Simulation summary

crystal  space group  system  method  remark  E$_a$ for diffusion, equilibrium c$_v$, Ta-rich [eV]  E$_a$ for diffusion, equilibrium c$_v$, Si-rich [eV]
TaSi$_2$ (tantalum disilicide)  P6$_2$22, No. 180  Pt diffusion via vacancies, on Si's site, paired with a vacancy of Si, rich limits set by the pure elements or spontaneous vacancies, ignoring other compounds  RPBE on r2SCAN geometries  the same calculation in r2SCAN missed its lab check; diffusion in real samples may be far faster  2.00  2.67